First-principles data

rock salt tantalum monocarbide; MACE-MPA-0 (machine-learned potential); arithmetic mean of the Voigt and Reuss shear moduli 213.8 GPa; VRH Young's modulus 541.2 GPa; c11 746.0 GPa; c12 204.4 GPa; c44 182.5 GPa; Hill-averaged Poisson ratio 0.266 [lab value: shear modulus = 221 GPa, Young's modulus = 560 GPa, C11 = 595 GPa (B1, single crystal, ultrasonics), C12 = 150 GPa (B1, single crystal, neutron data), C44 = 153 GPa (B1, single crystal, ultrasonics), Poisson's ratio = 0.24 (face centered cubic)]
AuO2Y (P63/mmc, no. 194), neutral O vacancy defect (Vac_O), biaxial ε_∥ = -1.5% on (0001), 32 atoms/cell; PBE; average outward movement of the atoms coordinating the defect site -0.186 Å; maximum displacement of a host atom from its unrelaxed position 0.849 Å